First-principles data

- MoSTe, nanosheet, uniaxial ε = +1% along the shortest lattice translation: PBEsol+D3(BJ) calculated band gap 1.18 eV